Calculated properties

Calculations on Al6 Pd1 Zn1 (Pmmm, orthorhombic) (-1% uniaxial strain parallel to [100]) with PBE yield a cell volume per atom of 15.8 Å^3/atom.